DFT results

compound; space group; system; method; density of states within about 0.4 eV of the Fermi energy [states/eV per atom]
niobium nitride (Nb8N); P42/mnm, No. 136; S-on-N substitution, 1 out of 4; GAM; 0.870